Computed values

According to HSE06 hybrid DFT, B on Si's site next to C on Si's site in beta-Si3N4 [P63/m] (charge +1, spin 1, about Cs symmetry, nucleus: N with 1 B at 1.57 Å and 2 Si at 1.73 Å, 2.45 Å from the atom with the most spin, mean of 2 alike) has an isotropic ¹⁴N hyperfine coupling a of 6.05 MHz, an axial ¹⁴N hyperfine coupling b (A∥ = a + 2b) of 2.75 MHz, a quadrupole coupling eQVzz/h of ¹⁴N of -2.19 MHz, a field-gradient asymmetry η of 0.45, a net spin on the atom (in its Voronoi cell) of 0.095 electrons and a net s spin on the atom (in its PAW sphere) of 0.005 electrons.